First-principles data

B3LYP-D4/C-PCM predicts that the fourth intermediate in the aqueous cleavage of the Si-N bond of Si(NH2)2(OH)-NHSiH3 (a cluster model of silicon nitride) by HF (3 further explicit waters, etchant at 1 mol/L, associative path; at this point: adduct) has a Si(central)–N(leaving) bond length of 1.783 Å, a new-bond length d(Si–F) of 1.741 Å and an angle of the new bond relative to the bond to the leaving group of 179 °.